Simulation summary

HSE06 + SOC predicts that CB electrons in LiYS2 in No. 166 has a Seebeck coefficient at 900 K and a carrier concentration of 1e+18 cm⁻³ of -658 μV K⁻¹, a Seebeck coefficient at 900 K and a carrier concentration of 1e+19 cm⁻³ of -460 μV K⁻¹, a Seebeck coefficient at 900 K and a carrier concentration of 1e+20 cm⁻³ of -266 μV K⁻¹ and a Seebeck coefficient at 900 K and a carrier concentration of 1e+21 cm⁻³ of -103 μV K⁻¹. r2SCAN+rVV10 and r2SCAN predicts that BiCuP2Se6 in No. 148 has an average LO phonon energy of 18 meV. r2SCAN + SOC predicts that CB electrons in NaAlSi in No. 129 (remark: The undoped crystal's own electrons and holes change the coefficient by 10 μV/K or more up to 10²⁰ per cm³ at 300 K, up to 10²⁰ at 600 K and up to 10²⁰ at 900 K, and the second set's often at heavier doping and lower temperature too. Those values, of which some even have their sign reversed, hang on the overlap, and on giving electrons and holes the same relaxation time. r2SCAN can close a real gap. HSE06 gives these bands no gap) has a Seebeck coefficient at 300 K and a carrier concentration of 1e+18 cm⁻³ of 42 μV K⁻¹, a Seebeck coefficient at 300 K and a carrier concentration of 1e+19 cm⁻³ of 41 μV K⁻¹, a Seebeck coefficient at 300 K and a carrier concentration of 1e+20 cm⁻³ of 36 μV K⁻¹ and a Seebeck coefficient at 300 K and a carrier concentration of 1e+21 cm⁻³ of -21 μV K⁻¹. r²SCAN predicts that Y3Au3Sb4 in I-43d has a highest linear electro-optical (Pockels) coefficient of 1.95 pm/V, a maximum electro-optic figure of merit n³r of 210 pm/V, a maximum electro-optic figure of merit n³r/ε (ε along the field) of 6.82 pm/V and a refractive index (RI) of 4.757. r2SCAN + SOC gives p-type carriers in Sr2GaSbO6 in No. 87 a Seebeck coefficient at 300 K and a carrier concentration of 1e+18 cm⁻³ of 724 μV K⁻¹, a Seebeck coefficient at 300 K and a carrier concentration of 1e+19 cm⁻³ of 525 μV K⁻¹, a Seebeck coefficient at 300 K and a carrier concentration of 1e+20 cm⁻³ of 328 μV K⁻¹ and a Seebeck coefficient at 300 K and a carrier concentration of 1e+21 cm⁻³ of 139 μV K⁻¹. r2SCAN + SOC predicts that p-type carriers in Sr(ClO4)2·4H2O in No. 2 (remark: The holes are so heavy that they may hop rather than move in bands, which the calculation assumes) has a Seebeck coefficient at 300 K and a carrier concentration of 1e+18 cm⁻³ of 760 μV K⁻¹, a Seebeck coefficient at 300 K and a carrier concentration of 1e+19 cm⁻³ of 562 μV K⁻¹, a Seebeck coefficient at 300 K and a carrier concentration of 1e+20 cm⁻³ of 364 μV K⁻¹ and a Seebeck coefficient at 300 K and a carrier concentration of 1e+21 cm⁻³ of 171 μV K⁻¹. r²SCAN predicts that RbCr3S3 in No. 176 (temp. 300 K) has a 100 × F_cubic/F_harmonic at classical thermal displacements of 20, a 4ph percentage of the scattering rate of heat-carrying modes of 16 and a percentage of κ_lat carried by phonon coherences of 3. r²SCAN predicts that SrCa2S3 in Immm has a Frohlich coupling strength for holes of 2.20, a hole polaron stabilization energy of 90 meV, a m_pol (holes) of 1.3 m_0 and an average LO phonon energy of 40 meV.